Q: What does BEEF-vdW give for NbWS₄ (C2/m)?
A: The density of states within about 0.2 eV of the Fermi energy is 0.527 states/eV per atom.